Computed values

- Ag8P (I4/mmm, tetragonal), neutral phosphorus self-interstitial (P(i)), silver-rich, 27 atoms/cell: PBEsol (remark: doubtful: the cell, or its vacuum, may be too small for this result) formation enthalpy 0.13 eV